Simulation summary

Formula & Symmetry & System & Functional & Bulk modulus [GPa] \\
\hline
orthorhombic Zn$_2$Cd$_2$S$_2$TeSe & Fmm2 & superlattice period 1 + 1 & Stillinger-Weber (force field) & 66 \\